First-principles data

We ran HISS + transition-state theory with r2SCAN prefactors on an O vacancy in amorphous InGaZnO4 (cooled at 270 K/ps) (mean over samples) (remark: a learned potential made the glass; not checked against measurements) and found that its log10 diffusion coefficient (cm²/s) of the defect with charge +2 at T = 100 °C is -22.3, its log10 diffusion coefficient (cm²/s) of the defect with charge +2 at T = 200 °C is -17.8, its log10 diffusion coefficient (cm²/s) of the defect with charge +2 at T = 300 °C is -14.9 and its log10 diffusion coefficient (cm²/s) of the defect with charge +2 at T = 400 °C is -12.8.